Simulation summary

r²SCAN gives Mg-site Al in AuCa4Mg (F-43m) (1 in 4) a near-Fermi-level density of states (DOS, window half-width ≈ 0.4 eV) of 0.823 states/eV per atom.
rev-vdW-DF2 gives Zr3Pt2PdZn3 (P31m) a near-Fermi-level density of states (DOS, window half-width ≈ 0.4 eV) of 0.638 states/eV per atom.
r²SCAN+D3(BJ)+SOC gives AlHfO6Sr2 (Fm-3m) a near-Fermi-level density of states (DOS, window half-width ≈ 0.4 eV) of 0.505 states/eV per atom.
HSE predicts that ordered Ta0.5Nb0.5VN2 (P-6m2) has a near-Fermi-level density of states (DOS, window half-width ≈ 0.4 eV) of 0.190 states/eV per atom.
GGA-PBEsol predicts that Hf-site Nb (site 1 of 3) in C2HfTa (P3m1) (1 in 9) has a near-Fermi-level density of states (DOS, window half-width ≈ 0.4 eV) of 0.263 states/eV per atom.
AM05 gives Ga substituting for Zn in Sc2RuZn4 (P4/nmm) (1 in 16) a near-Fermi-level density of states (DOS, window half-width ≈ 0.4 eV) of 0.333 states/eV per atom.
HISS predicts that ordered Ta0.25Nb0.75As0.25P0.75 (Cm) has a near-Fermi-level density of states (DOS, window half-width ≈ 0.4 eV) of 0.127 states/eV per atom.
optB88-vdW predicts that a neutral La vacancy (next to 4 Sb and 2 Se) in La2SbSe (P4/mmm) (32-atom cell) (remark: doubtful) has a near-Fermi-level density of states (DOS, window half-width ≈ 0.4 eV) of 0.405 states/eV per atom.
BEEF-vdW predicts that Cd substituting for Cu in Hf3Co2Cu (P4/mmm) (1 in 4) has a near-Fermi-level density of states (DOS, window half-width ≈ 0.4 eV) of 0.906 states/eV per atom, a spin polarization near the Fermi level of 6.22 %, a net magnetic moment of the simulation cell (spin only) of 5.35 μB and a max. atomic spin moment ms of 1.066 μB.
HSE gives GaNbZr (P4/nmm) a near-Fermi-level density of states (DOS, window half-width ≈ 0.4 eV) of 0.649 states/eV per atom.
HLE17 predicts that a neutral N monovacancy in AsHf4N2Sn (P-6m2) (32-atom cell) (remark: doubtful) has a near-Fermi-level density of states (DOS, window half-width ≈ 0.4 eV) of 0.454 states/eV per atom.
GGA-PBEsol predicts that Mn substituting for Ti in Ti2Pd2InGa (P-6m2) (1 in 12) has a near-Fermi-level density of states (DOS, window half-width ≈ 0.4 eV) of 0.695 states/eV per atom, a spin polarization near the Fermi level of -0.81 %, a net magnetic moment of the simulation cell (spin only) of 3.42 μB and a max. atomic spin moment ms of 3.438 μB.
GGA-PBEsol predicts that a neutral Sc monovacancy (site 2 of 2) in Sc3Te4 (Pbam) (28-atom cell) has a near-Fermi-level density of states (DOS, window half-width ≈ 0.4 eV) of 0.211 states/eV per atom.
r²SCAN+SOC gives a neutral Au monovacancy in AuGa6Y (P4/mmm) (32-atom cell) a near-Fermi-level density of states (DOS, window half-width ≈ 0.4 eV) of 0.266 states/eV per atom.
r²SCAN predicts that neutral antisite Ni on the Co sublattice in CoNi3Si4Zr2 (P-4m2) (40-atom cell) has a near-Fermi-level density of states (DOS, window half-width ≈ 0.4 eV) of 0.360 states/eV per atom, a spin polarization near the Fermi level of 6.65 %, a net magnetic moment of the simulation cell (spin only) of 3.876 μB and a max. atomic spin moment ms of 1.104 μB.
HSE gives a neutral N monovacancy (site 1 of 3) in Al5As3BN3 (P3m1) (48-atom cell) a near-Fermi-level density of states (DOS, window half-width ≈ 0.4 eV) of 0.102 states/eV per atom.
vdW-DF3-opt2 predicts that Mn substituting for Mo in MoAl5 (P6322) (25% Mn) has a near-Fermi-level density of states (DOS, window half-width ≈ 0.4 eV) of 0.235 states/eV per atom.
SCAN+rVV10 gives Al3Pu (R-3m) (remark: not the ground state) a near-Fermi-level density of states (DOS, window half-width ≈ 0.4 eV) of 1.658 states/eV per atom, a spin polarization near the Fermi level of 75.69 % and a max. atomic spin moment ms of 5.343 μB.
GGA-PBEsol predicts that VCrRu10 (P1) has a near-Fermi-level density of states (DOS, window half-width ≈ 0.4 eV) of 0.917 states/eV per atom and an E_mix (ref. CrRu5 and VRu5, both Cm) of -0.035 meV atom⁻¹.
GGA-PBEsol gives C4Fe3LuMnSc (C2) a near-Fermi-level density of states (DOS, window half-width ≈ 0.4 eV) of 0.552 states/eV per atom and an E_mix (ref. LuScMn4C4 and LuScFe4C4, both F222) of -4.320 meV atom⁻¹.
GGA-PBEsol gives a neutral Te monovacancy (site 5 of 5) in BiLa4Te7 (P-4m2) (24-atom cell) a near-Fermi-level density of states (DOS, window half-width ≈ 0.4 eV) of 0.332 states/eV per atom.
r²SCAN+SOC gives Sr2AgGa3Ge4 (P-4m2) a near-Fermi-level density of states (DOS, window half-width ≈ 0.4 eV) of 0.290 states/eV per atom.
HSE gives neutral antisite N on the Hf sublattice in HfMoN2 (P-6m2) (32-atom cell) a near-Fermi-level density of states (DOS, window half-width ≈ 0.4 eV) of 0.384 states/eV per atom.
GGA-PBEsol gives C-site O (site 1 of 3) in ordered W0.8Mo0.2C (P-6m2) (20% O) a near-Fermi-level density of states (DOS, window half-width ≈ 0.4 eV) of 0.184 states/eV per atom.
GGA-PBEsol gives B-site O in BCr2 (I4/mcm) (25% O) a near-Fermi-level density of states (DOS, window half-width ≈ 0.4 eV) of 0.940 states/eV per atom.
DFT-LDA predicts that ordered Hf0.5Zr0.5Ga3 (P4/mmm) has a near-Fermi-level density of states (DOS, window half-width ≈ 0.4 eV) of 0.381 states/eV per atom.
r²SCAN gives Ni-site Co (site 1 of 3) in Ca2Ni3P4 (P-4m2) (1 in 12) a near-Fermi-level density of states (DOS, window half-width ≈ 0.4 eV) of 0.512 states/eV per atom.
PBEsol+SOC gives Au-site Sb in AuH3Ti3 (Pm-3n) (1 in 4) a near-Fermi-level density of states (DOS, window half-width ≈ 0.4 eV) of 0.555 states/eV per atom.
HSE gives Sr-site Mg in BaPtSrZn (R3m) (1 in 7) a near-Fermi-level density of states (DOS, window half-width ≈ 0.4 eV) of 0.572 states/eV per atom.
GGA-PBEsol gives AlCuGa2Ir4 (Amm2) a near-Fermi-level density of states (DOS, window half-width ≈ 0.4 eV) of 0.388 states/eV per atom and an E_mix (ref. Ir4CuGa3 and Ir4CuAl3, both I4/mmm) of 1.449 meV atom⁻¹.
r²SCAN-L predicts that Ca4MgGa3 (P4/mmm) has a near-Fermi-level density of states (DOS, window half-width ≈ 0.4 eV) of 0.471 states/eV per atom.
r²SCAN gives neutral antisite Ni on the Co sublattice (site 2 of 2) in AlCo2Ni (I-4m2) (32-atom cell) a near-Fermi-level density of states (DOS, window half-width ≈ 0.4 eV) of 0.766 states/eV per atom, a spin polarization near the Fermi level of -59.33 %, a net magnetic moment of the simulation cell (spin only) of 24.34 μB and a max. atomic spin moment ms of 1.848 μB.